Computed values

Gd3YV4O16 (C222); r2SCAN; average Gd Bader charge: 2.25 e; average Y Bader charge: 2.32 e; average V Bader charge: 2.27 e; average O Bader charge: -1.13 e
HfVZn4 (No. 216); r2SCAN; free-carrier plasma energy without interband screening: 2.87 eV; lowest plasmon energy: 14.79 eV; solar absorptance of an opaque sample: 45 %; visible light transmittance of a 10 nm film: 17 %; ⟨ε_2^inter⟩ (800–2500 nm): 27